Simulation summary

1. gas-phase RuH₂Cl fragmenting into RuH₂ and atomic chlorine: PBE0-D3(BJ)//ωB97X-D3(BJ) (remark: not checked against measurements; a species has a lower, rearranged form) bond cleavage energy at 0 K 3.38 eV
2. Cu (copper) [Fm3̄m], isolated 0.76 nm thick (110) slab, thickness: 6 atomic layers, top-side adsorbate: ordered F at 5.5 atoms/nm², temperature: 300 K, transport direction: [11̄0]: PBEsol on rescaled r2SCAN geometries (remark: not checked against measurements) Sharvin conductance per unit width with EF shifted by -0.2 eV 7.82 G₀/nm, Sharvin conductance per unit width with EF shifted by -0.1 eV 7.67 G₀/nm, Sharvin conductance per unit width with EF shifted by +0.1 eV 8.94 G₀/nm, Sharvin conductance per unit width with EF shifted by +0.2 eV 8.09 G₀/nm
3. NiSi (nickel monosilicide) [Pnma], isolated 2.34 nm thick (010) slab, 14 ML thick: PBEsol on rescaled r2SCAN geometries N(EF) 0.283 states/(eV atom)
4. gaseous Ga(iPr)3, name: triisopropylgallium: r2SCAN-D4//ωB97X-D3(BJ) (remark: this method's mean absolute error is over its lab check's limit) vertical IP 7.82 eV
5. the gas-phase dissociative electron attachment e⁻ + La(NH2)3 → La(NH2)2 + NH2⁻: PBE0-D3(BJ)//ωB97X-D3(BJ) (remark: not checked against measurements) Eth (thermochemical, 0 K) 3.35 eV
6. the gas-phase reaction Si(OMe)3(OEt) → Si(OMe)2(OEt) + OMe: PBE0-D3(BJ) Si-O internuclear distance to the outgoing ligand in the undissociated reactant 1.626 Å, Wiberg-Mayer bond order to the leaving group (total) 0.76, compliance-based force constant of the bond that breaks 492 N/m, q_Bader(leaving ligand) in the reactant -0.82 e, vertical bond dissociation energy, electronic energy only 516 kJ mol⁻¹
7. cubic boron nitride, S(N) defect, most stable configuration of each charge state: DFT (r2SCAN) (remark: not checked against measurements) isotropic elastic dipole in charge state +1 with the Fermi level at the VBM (positive for lattice expansion) 23.0 eV
8. a-SiO₂ (4.1 OH/nm²), C atom (in C3H7AlO; bonded to H, O and 2 C) of the adsorbed product of the step O-H* + O-AlMe(OiPr)* → (O)2Al(OiPr)* + CH4 (earlier: AlMe2(OiPr) monomer binds at O-H and loses Me as CH4), adsorption density 0.69 nm⁻²: HSE06 ΔSCF on r2SCAN+rVV10 geometries (remark: not checked against measurements; one small patch, and a learned potential made the glass; the surface is metastable, as it has a lower form; the product may have lower forms) C 1s binding energy shift relative to C bonded to H, O and 2 C in gas-phase AlMe2(OiPr) 0.60 eV
9. Mo(110) (clean surface), C atom (bonded to O and 2 C, and to Mo of the surface; C-O 1.46 Å, C-C 1.47 to 1.50 Å, C-surface Mo 2.16 Å) of intact adsorbed hexafluoroacetylacetone (enol), adsorption density 0.89 nm⁻²: RPBE ΔSCF on r2SCAN+rVV10 geometries (remark: its lab check passed, but had no case like this) C 1s binding energy (referenced to the Fermi level, calibrated to one measured line) 285.98 eV
10. Al(N(CH₃)₂)3(ad) + TiI₄(ad) → Al(N(CH₃)₂)3I(ad) + TiI₃(ad) on γ-TiAl(110) (Al-terminated): r2SCAN+rVV10//rev-vdW-DF2 (remark: this method puts whole depositions too far uphill; the energy of spin polarization is rev-vdW-DF2's; an adsorbed state has a lower form, perhaps behind a barrier; the slab's lower magnetic state isn't used) energy change of the surface reaction, each species adsorbed on its own -1.45 eV
11. amorphous phase of In-Ga-Zn-O with 1:3:6 cation stoichiometry, O atom (bonded to 1 In and 3 Zn; 3.41 Å from the defect) at an O vacancy (charge 0; the missing O was bonded to 2 In, 1 Ga and 1 Zn; nearest metals Zn at 1.8 Å, In at 1.8 Å, Ga at 2.3 Å, In at 2.6 Å and Zn at 3.3 Å): HSE06 on r2SCAN geometries (remark: such values missed their lab check; a learned potential made the glass; it may ionize in a larger cell) C_Q (e²qQ/h) of ¹⁷O -2.51 MHz
12. Ar + Ba system (two neutral atoms in free space), lowest state found, E(AB) − E(A) − E(B): scalar-relativistic CCSD(T) (remark: not checked against measurements) interaction potential at an internuclear distance of 4 Å 0.051 eV
13. 3C-silicon carbide [F4̄3m], Au(C) defect: r2SCAN with HSE06 band edges (remark: spin-orbit coupling matters here, and is left out; less sure for a partly filled d or f shell; an unsure finite-size correction) transition level ε(2+/3+) measured from the VBM 1.34 eV, transition level ε(2+/3+) measured down from the CBM 0.88 eV
14. gas-phase reaction TeCl(OEt) → TeCl + OEt: ωB97M(2)//PBE0-D3(BJ) (remark: not checked against measurements; spin-orbit coupling is treated only roughly) bond-breaking enthalpy at 298 K 227.8 kJ mol⁻¹
15. ABC-type thermal ALD of Ru on Ru(0001) (A = Ru(EtCp)2, B = O₂, C = NH₃), doses: 10 Pa for 2 s then 100 Pa for 10 s then 100 Pa for 10 s, with 5 s purges: a mean-field microkinetic model on rev-vdW-DF2 (worse than guessing on published processes) (remark: this model missed its lab check; the model has no sink for the precursor's carbon, so any that stays limits growth; no sign that the precursor is stable; rests on which adsorbates are assumed to crowd each other; the precursor may go on decomposing, so the real window may end far lower; the film may be impure; the window has gaps) highest temperature of the ALD window, scanned from 50 to 400 °C 400 °C
16. amorphous indium gallium oxide with an atomic In:Ga ratio of 1:5, Ga atom (bonded to 5 O; 2.54 Å from the defect) at interstitial H (charge +1; as a hydroxyl; nearest metals Ga at 2.5 Å, Ga at 2.5 Å, Ga at 2.7 Å, Ga at 2.8 Å and Ga at 3.1 Å): DFT (r2SCAN) (remark: not checked against measurements; a learned potential made the glass; without the cell's charged background, about 0.2 eV higher per unit of positive charge; with the core hole its sign may differ) initial-state Ga 1s binding energy relative to the average for gallium in the defect-free film 0.01 eV, Ga 1s binding energy shift without final-state effects, relative to the same atom in the absence of the defect 0.37 eV
17. iPrOH adsorbed on Si(100)-(2×1), with one Cl on each dimer atom, molecular adsorption, coverage 0.85 nm⁻²: ωB97M-V//r2SCAN+rVV10 (remark: not checked against measurements) binding energy to the surface (negative if bound) -0.31 eV
18. amorphous In-Ga-Zn oxide (In:Ga:Zn = 2:1:1), O atom (bonded to 2 In and 1 Ga; 3.79 Å from the defect) at an O vacancy holding one H (charge +1; as H on metal; the missing O was bonded to 4 In; nearest metals In at 2.0 Å, In at 2.3 Å, In at 2.5 Å, In at 2.7 Å and In at 3.6 Å): DFT (r2SCAN) (remark: such values missed their lab check; a learned potential made the glass) C_Q (e²qQ/h) of ¹⁷O 3.63 MHz, EFG tensor asymmetry 0.45
19. Ti + Co system (two neutral atoms in free space), lowest state found, E(AB) − E(A) − E(B): scalar-relativistic r2SCAN (remark: not checked against measurements) interaction potential at an internuclear distance of 0.5 Å 1064.6 eV, interaction potential at an internuclear distance of 0.6 Å 536.0 eV, interaction potential at an internuclear distance of 0.7 Å 283.9 eV
20. orthorhombic Hf₀.₅Zr₀.₅O₂(100)/amorphous SiO₂ stack, Zr atom (bonded to 7 O at 1.97 to 2.67 Å; 2.6 Å from the defect's centre; 1.2 Å into the orthorhombic Hf0.5Zr0.5O2 from the interface) at interstitial H (charge +1; 0.4 Å into the orthorhombic Hf0.5Zr0.5O2 from the interface) in a stack: HSE06 ΔSCF (remark: atoms' shifts narrowly missed their lab check; one small model of the interface; the alloy is an ordered stand-in) core-level Zr 3d binding-energy shift (relative to the mean line inside the orthorhombic Hf0.5Zr0.5O2 without the defect) 0.64 eV
21. the gas-phase dissociation Ge(OH)(OtBu) → Ge(OtBu) + OH: ωB97M-V//ωB97X-D3(BJ) (remark: not checked against measurements) bond cleavage energy at 0 K 4.50 eV
22. amorphous indium zinc oxide with an atomic In:Zn ratio of 1:3, O atom (bonded to 4 Zn; 3.49 Å from the defect) at an O vacancy holding one H (charge +1; as H on metal; the missing O was bonded to 4 Zn; nearest metals Zn at 1.7 Å, Zn at 2.0 Å, Zn at 2.4 Å, Zn at 2.6 Å and Zn at 3.4 Å): DFT (r2SCAN) (remark: such values missed their lab check; a learned potential made the glass; includes a lasting rearrangement of the glass; the sign means little, as η is near 1) C_Q (e²qQ/h) of ¹⁷O -2.71 MHz, EFG tensor asymmetry 0.98
23. Pt(111) (clean surface), Cl atom (in Cl3Hf; bonded to Hf, and to Pt of the surface) of the adsorbed product of the step HfCl4 → HfCl3* + Cl*, adsorption density 0.94 nm⁻²: PBEsol ΔSCF on r2SCAN+rVV10 geometries (remark: not checked against measurements; the program warned about the relaxation's electronic state; the product may have lower forms) Cl 2p3/2 core-level shift (CLS) from Cl bound to Hf in gas-phase HfCl₄ after conversion to the vacuum scale by adding the adsorbate-free surface's work function -2.24 eV
24. Mg2Cu3Si [P63/mmc], r2SCAN structure: LAK + Boltzmann transport with a constant mean free path (remark: the same calculation in r2SCAN missed its lab check; so anisotropic that a polycrystal's value can lie far from the mean) ordinary RH (B ∥ a, B → 0, 295 K) 1.39 ×10⁻¹⁰ m³/C, low-field ordinary RH (295 K, H ∥ c) 1.38 ×10⁻¹⁰ m³/C, 295 K ordinary Hall coeff. (low field, avg. over directions, − for electrons, + for holes) 1.39 ×10⁻¹⁰ m³/C